Task: estimate the DFT-LDA result for TaRhCoZn (I-4m2) (at 20 GPa).
Answer: density of states within about 0.2 eV of the Fermi energy 0.345 states/eV per atom and mean Fermi speed 5.406 10⁵ m/s

Q: What does rVV10 give for AuCl2CuS4 (C2, #5)?
A: The average electron effective mass is 0.39 mₑ.

Task: estimate the r2SCAN meta-GGA result for CdIn2GeO6 (R-3).
Answer: average electron effective mass 0.20 mₑ

Task: estimate the r2SCAN meta-GGA result for ZrPt5Sb (P4/mmm).
Answer: lattice constant a 4.024 angstrom, unit-cell edge length c 7.662 angstrom, crystallographic density D_x 15.91 g/cm³ and mean nearest-neighbor separation 2.755 angstrom

Q: What does DFT (PBEsol) give for Au3Cs3P2 (R-3m, #166) (+0.75% axial strain in the [11-20] direction)?
A: The lowest ω_opt(Γ) (< 0 if imaginary) is 33.69 cm⁻¹.

Task: estimate the r2SCAN meta-GGA result for Rb2ScGaBr6 (R-3) (remark: doubtful).
Answer: average electron effective mass 1.14 mₑ

Task: estimate the HSE06 hybrid DFT result for BaSr2NiO4 (C2/c) (at 5 GPa).
Answer: computed bandgap 3.1 eV

Q: What does r2SCAN meta-GGA give for In2Te (C2/m, #12) (remark: doubtful)?
A: The lowest ω_opt(Γ) (< 0 if imaginary) is 22.71 cm⁻¹.

Q: What does vdW-DF2 give for L12 CdPt3 (remark: without LO-TO splitting)?
A: The highest optical phonon frequency at Γ is 158 cm⁻¹.

Task: estimate the DFT (PBEsol) result for BaEuGe6Ir2 (Amm2, #38) (remark: without LO-TO splitting).
Answer: highest optical phonon frequency at Γ 258 cm⁻¹

Q: What does TASK give for MgAg2SnS4 (I-42m)?
A: The average electron effective mass is 0.32 mₑ.

Q: What does vdW-DF3-opt2 give for Mg2Hg2Se3Te (R3m) (+2% biaxial strain in the (11-20) plane)?
A: The computed bandgap is 0.0 eV.

Task: estimate the DFT-LDA result for BiMg3N (Pm-3m, #221).
Answer: elastic stiffness coefficient c44 72.28 GPa, Poisson's ratio from the Hill-averaged bulk and shear moduli 0.204, aggregate compressional wave velocity V_P 5.265 km/s, polycrystalline transverse sound velocity 3.211 km/s and elastic Debye temperature θ_D 416.0 K

Task: estimate the M06-SX result for CrMgO6Sr2 (I4/m, #87).
Answer: computed E_g (direct) 1.794 eV

Task: estimate the TM result for Hg4PbSe2Te3 (C2/m, #12).
Answer: density of states within about 0.2 eV of the Fermi energy 0.369 states/eV per atom

Task: estimate the HSE06 hybrid DFT result for Cd2Mg3S2Se4Zn (P1, #1).
Answer: atomic volume 25 Å3/atom

Task: estimate the MACE-MPA-0 (machine-learned potential) result for BaLaNO (R3m, #160) (remark: without LO-TO splitting).
Answer: highest optical phonon frequency at Γ 413 cm⁻¹

Q: What does r2SCAN+SOC give for ordered ZnSn0.5Si0.5As2 (I-42m, #121)?
A: The directional harmonic mean hole mass ⟨1/m_h*⟩⁻¹ is 0.086 mₑ.

Task: estimate the TASK result for O6PtSrW (P312, #149) (remark: doubtful).
Answer: average electron effective mass 2.71 mₑ

Q: What does rVV10 give for S3Se3Sn2V (P3m1, #156) (pressure: 1 GPa)?
A: The magnetization M is 0.1 μB per atom.

Q: What does vdW-DF2 give for HgNi (Pm-3m, #221) (under biaxial strain of -2.25% in the (001) plane, other dimensions fixed)?
A: The density of states within about 0.2 eV of the Fermi energy is 0.687 states/eV per atom, the mean Fermi speed is 5.019 10⁵ m/s, the E_strained − E_unstrained is 9.856 meV/atom and the mean in-plane stress σ_∥ (positive = tensile) is -4.229 GPa.

Q: What does HISS give for AlV5 (Cmmm, #65) (pressure: 15 GPa)?
A: The atomic volume is 12 Å3/atom.

Task: estimate the r2SCAN meta-GGA result for Ag2GeS2Se2Zn (Fmm2, #42) (remark: without LO-TO splitting).
Answer: highest optical phonon frequency at Γ 347 cm⁻¹

Task: estimate the r2SCAN meta-GGA result for BiCuSr (P-6m2, #187).
Answer: atomic volume 28 Å3/atom